Calculated properties

- Ge$_7$Ir$_2$La$_3$ [No. 65]: DFT (r2SCAN) n(La 5d) per atom summed over filled states 2.2, occupied La 5d band center relative to the Fermi level -2.89 eV, n(La 4f) per atom summed over filled states 0.2, occupied La 4f band center relative to the Fermi level -1.65 eV, n(Ir 5d) per atom summed over filled states 8.0, occupied Ir 5d band center relative to the Fermi level -3.26 eV
- FeRuSi$_2$ [No. 123]: DFT (r2SCAN) n(Fe 3d) per atom summed over filled states 7.2, occupied Fe 3d band center relative to the Fermi level -2.41 eV, n(Ru 4d) per atom summed over filled states 7.6, occupied Ru 4d band center relative to the Fermi level -3.59 eV, n(Si 3p) per atom summed over filled states 2.7, occupied Si 3p band center relative to the Fermi level -5.75 eV
- Cs3Nd2HoTe6 [C2/m]: r²SCAN+rVV10 n(Te 5p) per atom summed over filled states 4.8, centre of gravity of the occupied Te 5p states with respect to the top of the valence band -1.53 eV
- AgGa$_3$Pt$_{12}$ [No. 123]: DFT (r2SCAN) n(Pt 5d) per atom summed over filled states 8.9, occupied Pt 5d band center relative to the Fermi level -3.37 eV, n(Ag 4d) per atom summed over filled states 9.8, occupied Ag 4d band center relative to the Fermi level -4.45 eV, n(Ga 4s) per atom summed over filled states 1.2, occupied Ga 4s band center relative to the Fermi level -7.05 eV